Calculated properties

Task: estimate the PBEsol result for the (010) surface of YSc2InN4 in C2/m (4.9 Å film).
Answer: work function φ 3.92 eV

Task: estimate the PBE result for the (0001) surface of corundum-type Ti2O3 in R-3c (4.7 Å film).
Answer: work function φ 3.33 eV
Measurements on Ti2O3 (R-3c) find a work function of 3.9 eV (single crystal, (10-12) face, UHV cleaved).